DFT results

| Formula | Symmetry | System | Theory | Remark | Surface energy [J/m²] |
|---|---|---|---|---|---|
| Ni5FeMn4 (101) | P4/mmm, #123 | 10.7 Å film | HSE | doubtful: it includes the strain energy of another functional's geometry | 1.92 |
| GaMg3 (10-11) | R-3m, #166 | 10.4 Å film | r2SCAN+D3(BJ)-ATM+SOC | doubtful: it includes the strain energy of another functional's geometry | 0.78 |
| Ga2Rh4Mg5 (001) | P-1, #2 | 14.9 Å film | HSE | doubtful: it includes the strain energy of another functional's geometry | 1.71 |
| Co2Ni3 | I4/mmm | (101) surface, 9.7 Å film | GGA-PBEsol | - | 2.81 |
| InPdCa2 (110) | P4/mmm, #123 | 7.4 Å film | HSE | doubtful: it includes the strain energy of another functional's geometry | 0.74 |
| Ni3Fe2Mn5 (110) | P4/mmm, #123 | 8.1 Å film | MEAM (force field) | - | 1.33 |
| Na3Fr2I5 (010) | C2/m, #12 | 9.9 Å film | HSE | doubtful: it includes the strain energy of another functional's geometry | 0.15 |
| Pd6Ba2GeAs (11-20) | R-3m, #166 | 13.3 Å film | r²SCAN | - | 0.90 |
| Sn2Pd13 (001) | P-1, #2 | 15.4 Å film | HSEsol | doubtful: it includes the strain energy of another functional's geometry | 1.77 |
| PbSbO2I | Cmcm | (100) surface, 11.5 Å film | HSE | - | 0.34 |
| In2IrLa (010) | Cmcm, #63 | 15.3 Å film | PET-OMat-S (machine-learned potential) | - | 0.70 |
| RhLiS2 (10-10) | P-3m1, #164 | 9.3 Å film | SCAN | doubtful: it includes the strain energy of another functional's geometry | 1.02 |
| Cu2La2O5 (100) | Pbam, #55 | 5.4 Å film | r²SCAN | - | 1.61 |
| ZrCaO3 (010) | Cmcm, #63 | 20.7 Å film | LDA | doubtful: it includes the strain energy of another functional's geometry | 1.62 |
| Mo5Ti3 (010) | C2/m, #12 | 4.5 Å film | r²SCAN | - | 2.58 |
| Heusler AlCo2Ti (110) | - | 6.1 Å film | r²SCAN | - | 2.55 |